At the r²SCAN level, Ba2IrO5 [Pnma] shows a particle elongation (Gibbs–Wulff construction) of 1.64, an ECS flatness of 1.25, a dominant facet family's share of the equilibrium crystal shape (ECS) area of 38 %, an area-weighted mean surface energy from the Wulff construction of 0.65 J m-2, a formation energy ΔEf for a 5 nm crystallite of -1.983 eV/atom and a sphericity of the equilibrium crystal shape of 0.88.

According to r²SCAN+D4, Bi2Ge3Se6 [R-3m, rhombohedral] has a particle elongation (Gibbs–Wulff construction) of 1, an ECS flatness of 2.52, a dominant facet family's share of the equilibrium crystal shape (ECS) area of 51 %, an area-weighted mean surface energy from the Wulff construction of 0.22 J m-2, a formation energy ΔEf for a 5 nm crystallite of -0.221 eV/atom and a sphericity of the equilibrium crystal shape of 0.77.

At the r²SCAN level, BaB4N5H [P2_1/c, monoclinic] shows a particle elongation (Gibbs–Wulff construction) of 3.42, an ECS flatness of 1.25, a dominant facet family's share of the equilibrium crystal shape (ECS) area of 35 %, an area-weighted mean surface energy from the Wulff construction of 0.64 J m-2 and a formation energy ΔEf for a 5 nm crystallite of -1.113 eV/atom.

At the r²SCAN+rVV10 level, La3Zn22 [I4_1/amd, tetragonal] shows a particle elongation (Gibbs–Wulff construction) of 1.02, an ECS flatness of 1, a dominant facet family's share of the equilibrium crystal shape (ECS) area of 20 %, an area-weighted mean surface energy from the Wulff construction of 1.43 J m-2, a formation energy ΔEf for a 5 nm crystallite of -0.134 eV/atom and a sphericity of the equilibrium crystal shape of 0.98.

According to r²SCAN+rVV10, KSc21Te32 [P2/m, monoclinic] has a particle elongation (Gibbs–Wulff construction) of 1.25, an ECS flatness of 1.05, a dominant facet family's share of the equilibrium crystal shape (ECS) area of 34 %, an area-weighted mean surface energy from the Wulff construction of 0.50 J m-2, a formation energy ΔEf for a 5 nm crystallite of -1.268 eV/atom and a sphericity of the equilibrium crystal shape of 0.90.

According to r²SCAN, K2NaSrCaY3Mn4O16 [P-1, triclinic] has a particle elongation (Gibbs–Wulff construction) of 1.26, an ECS flatness of 2.99, a dominant facet family's share of the equilibrium crystal shape (ECS) area of 63 %, an area-weighted mean surface energy from the Wulff construction of 0.59 J m-2 and a formation energy ΔEf for a 5 nm crystallite of -2.605 eV/atom.

According to r²SCAN+U, SrNiO3 [P6_3/mmc, hexagonal] has a particle elongation (Gibbs–Wulff construction) of 1.32, an ECS flatness of 1, a dominant facet family's share of the equilibrium crystal shape (ECS) area of 37 %, an area-weighted mean surface energy from the Wulff construction of 1.09 J m-2, a formation energy ΔEf for a 5 nm crystallite of -1.678 eV/atom and a sphericity of the equilibrium crystal shape of 0.94.

According to r²SCAN, Y2ThIr9 [R-3m] has a particle elongation (Gibbs–Wulff construction) of 1.02, an ECS flatness of 1, a dominant facet family's share of the equilibrium crystal shape (ECS) area of 20 %, an area-weighted mean surface energy from the Wulff construction of 2.16 J m-2, a formation energy ΔEf for a 5 nm crystallite of -0.400 eV/atom and a sphericity of the equilibrium crystal shape of 0.97.

At the r²SCAN level, Zr5Pb2B8 [P3m1, trigonal] shows a particle elongation (Gibbs–Wulff construction) of 1, an ECS flatness of 1.99, a dominant facet family's share of the equilibrium crystal shape (ECS) area of 44 %, an area-weighted mean surface energy from the Wulff construction of 1.62 J m-2, a formation energy ΔEf for a 5 nm crystallite of -0.543 eV/atom and a sphericity of the equilibrium crystal shape of 0.86.

At the r²SCAN level, RbCa2Th2Ti4VO16 [C2/c] shows a particle elongation (Gibbs–Wulff construction) of 1.03, an ECS flatness of 3.6, a dominant facet family's share of the equilibrium crystal shape (ECS) area of 65 %, an area-weighted mean surface energy from the Wulff construction of 0.62 J m-2, a formation energy ΔEf for a 5 nm crystallite of -3.315 eV/atom and a sphericity of the equilibrium crystal shape of 0.69.

According to r²SCAN, Fe6CoAl [P4/mmm, tetragonal] has a particle elongation (Gibbs–Wulff construction) of 1, an ECS flatness of 1.06, an area-weighted mean surface energy from the Wulff construction of 2.47 J m-2, a formation energy ΔEf for a 5 nm crystallite of 0.088 eV/atom, a sphericity of the equilibrium crystal shape of 0.97 and a proportion of the equilibrium crystal habit covered by {001} faces of 9 %.

According to r²SCAN, La2Ti3O9 [C2/m] (remark: with most of the surface rearranged) has a particle elongation (Gibbs–Wulff construction) of 1.09, an ECS flatness of 1.1, a dominant facet family's share of the equilibrium crystal shape (ECS) area of 27 %, an area-weighted mean surface energy from the Wulff construction of 1.13 J m-2 and a formation energy ΔEf for a 5 nm crystallite of -3.430 eV/atom.

According to r²SCAN, Rh2TlAs2 [P4/nmm, tetragonal] (remark: with most of the surface rearranged) has a particle elongation (Gibbs–Wulff construction) of 1, an ECS flatness of 1.65 and a proportion of the equilibrium crystal habit covered by {001} faces of 21 %.

According to r²SCAN+D4, Sb3AsTe2 [P-3m1, trigonal] has a particle elongation (Gibbs–Wulff construction) of 1, an ECS flatness of 2.33, a dominant facet family's share of the equilibrium crystal shape (ECS) area of 47 %, an area-weighted mean surface energy from the Wulff construction of 0.29 J m-2, a formation energy ΔEf for a 5 nm crystallite of 0.052 eV/atom and a sphericity of the equilibrium crystal shape of 0.83.

At the r²SCAN+rVV10 level, Sc2SiTe [R-3m, rhombohedral] shows a particle elongation (Gibbs–Wulff construction) of 1, an ECS flatness of 1.03, a dominant facet family's share of the equilibrium crystal shape (ECS) area of 93 %, an area-weighted mean surface energy from the Wulff construction of 0.85 J m-2, a formation energy ΔEf for a 5 nm crystallite of -0.912 eV/atom and a sphericity of the equilibrium crystal shape of 0.82.

At the r²SCAN+rVV10 level, stannite-type Cu2HgGeTe4 shows a particle elongation (Gibbs–Wulff construction) of 1, an ECS flatness of 1.09, a dominant facet family's share of the equilibrium crystal shape (ECS) area of 24 %, an area-weighted mean surface energy from the Wulff construction of 0.49 J m-2, a formation energy ΔEf for a 5 nm crystallite of -0.017 eV/atom and a sphericity of the equilibrium crystal shape of 0.97.

According to r²SCAN, Hf3Si4AsTe [Amm2, orthorhombic] has a particle elongation (Gibbs–Wulff construction) of 1 and a dominant facet family's share of the equilibrium crystal shape (ECS) area of 91 %.

At the r²SCAN+rVV10 level, Ca3NiP2 [Pnma, orthorhombic] shows a particle elongation (Gibbs–Wulff construction) of 1.22, an ECS flatness of 1.11, a dominant facet family's share of the equilibrium crystal shape (ECS) area of 52 %, an area-weighted mean surface energy from the Wulff construction of 0.88 J m-2, a formation energy ΔEf for a 5 nm crystallite of -0.927 eV/atom and a sphericity of the equilibrium crystal shape of 0.90.

According to r²SCAN, Cd3Al7B12 [P31m, trigonal] has a particle elongation (Gibbs–Wulff construction) of 1, an ECS flatness of 6.34, a dominant facet family's share of the equilibrium crystal shape (ECS) area of 77 %, an area-weighted mean surface energy from the Wulff construction of 0.57 J m-2, a formation energy ΔEf for a 5 nm crystallite of 0.079 eV/atom and a sphericity of the equilibrium crystal shape of 0.56.

According to r²SCAN, Rh has a particle elongation (Gibbs–Wulff construction) of 1, an ECS flatness of 1, a dominant facet family's share of the equilibrium crystal shape (ECS) area of 57 %, an area-weighted mean surface energy from the Wulff construction of 2.43 J m-2, a formation energy ΔEf for a 5 nm crystallite of 0.265 eV/atom and a sphericity of the equilibrium crystal shape of 0.95.

According to r²SCAN, Ca3La2Sb3O14 [C2/m, monoclinic] has a particle elongation (Gibbs–Wulff construction) of 1.3, an ECS flatness of 1.08, an area-weighted mean surface energy from the Wulff construction of 1.03 J m-2, a formation energy ΔEf for a 5 nm crystallite of -2.480 eV/atom and a sphericity of the equilibrium crystal shape of 0.89.

According to r²SCAN+rVV10, KS6 [P1, triclinic] has a particle elongation (Gibbs–Wulff construction) of 1.12.

According to r²SCAN, VCr2C [Cmcm, orthorhombic] has a particle elongation (Gibbs–Wulff construction) of 1.01, an ECS flatness of 1.1, a dominant facet family's share of the equilibrium crystal shape (ECS) area of 21 %, an area-weighted mean surface energy from the Wulff construction of 3.28 J m-2, a formation energy ΔEf for a 5 nm crystallite of 0.147 eV/atom and a sphericity of the equilibrium crystal shape of 0.96.

According to r²SCAN, Bi4O7 [P-1, triclinic] has a particle elongation (Gibbs–Wulff construction) of 1.03, an ECS flatness of 1.21, an area-weighted mean surface energy from the Wulff construction of 0.56 J m-2, a formation energy ΔEf for a 5 nm crystallite of -1.125 eV/atom and a sphericity of the equilibrium crystal shape of 0.91.